First-principles data

We ran r2SCAN on a Zn atom (bonded to 4 O; 3.27 Å from the defect) at interstitial H (charge +1; as a hydroxyl; nearest metals In at 2.6 Å, Ga at 2.7 Å, Zn at 2.7 Å, Zn at 2.8 Å and Ga at 3.0 Å) in amorphous InGaZnO4 (a-InGaZnO4) (remark: such values missed their lab check; a learned potential made the glass) and found that its nuclear quadrupole coupling constant C_Q of ⁶⁷Zn is 15.6 MHz and its quadrupolar asymmetry is 0.88.